[HSE] NaAg₃ZrS₄ (sodium silver zirconium sulfide) (P4̄3m): calculated E_gap = 2.46 eV
[HSEsol+SOC] ScSbGa₂O₆ (Pcc2): calculated E_gap = 3.37 eV
[LDA] Mg3SeS2 (Cmcm): calculated E_gap = 2.89 eV
[HSE] Co₂RuSi₂ (cobalt ruthenium silicide) (Fmmm): calculated E_gap = 0.00 eV
[RS-DDH] Li₂RaSnSe₄ (lithium radium tin selenide) (I4̄2m): calculated E_gap = 3.06 eV
[HSE] AlB2-type TaB₂, (101̄0) in-plane biaxial strain of +1.2%: calculated E_gap = 0.00 eV; vs experiment: unstrained TaB2 (P6/mmm): band gap 0 eV (metallic, no gap)
[r2SCAN+rVV10] TaZnSi₂ (tantalum zinc silicide) (P4/mmm): calculated E_gap = 0.00 eV
[HLE17] Zn₄Se₂STe (Pm): calculated E_gap = 1.58 eV